compound  symmetry  case  functional  result
MgPd5  P-62m  on the lattice of RuPd5  DFT-r2SCAN  density of states within about 0.2 eV of the Fermi level 1.123 states/eV per atom
tetragonal FeCuP  P4/nmm  -  DFT (LDA)  density of states within about 0.2 eV of the Fermi level 0.459 states/eV per atom
MgIr3  Imm2  -  MS-B86bl  density of states within about 0.2 eV of the Fermi level 0.460 states/eV per atom; mean Fermi velocity 5.518 10⁵ m/s
orthorhombic Ca2IrRhN2  Pmmm  -  r2SCAN+SOC  density of states within about 0.2 eV of the Fermi level 0.396 states/eV per atom